First-principles data

We ran HSE06 on near-interface regular Si-Si bond in SiO2 on Si(001) (0.2 Å into the amorphous SiO2 from interface 2, total charge 0, reaction: Si-Si + HCl → Si-Cl + H-Si) (remark: one path at one site in one model; an end point may not be fully relaxed; the path dips below its end; not checked against measurements) and found that its final-state energy relative to the isolated neutral site and gas-phase HCl is 2.23 eV.